First-principles data

Co2HfSi in No. 194 by r2SCAN+rVV10 → density 10.12 g/cm³, energy above competing phases 141 meV/atom, cohesive energy 5.89 eV/atom, states at Fermi level 0.71 per eV per atom
Cs2AuSn in No. 121 by r2SCAN meta-GGA → energy of formation -0.34 eV/atom
Ir4Cu2B3 in Amm2 by DFT (PBE) → bulk modulus 244 GPa
CsGa4As3Se2 in P-4m2 by r2SCAN meta-GGA → theoretical least direct gap 1.04 eV
ZrBr (zirconium monobromide) in No. 164 by DFT (PBE) → net moment 0.00 μB/atom
Li2Fe4S7 in No. 1 by r2SCAN meta-GGA → net moment 0.00 μB/atom
W3B in No. 62, spin-paired calculation by r2SCAN meta-GGA → shear modulus 147 GPa, Young's modulus 383 GPa
Li2PtPb in No. 225 by r2SCAN meta-GGA → density 10.89 g/cm³, cohesive energy 3.35 eV/atom, states at Fermi level 0.304 per eV per atom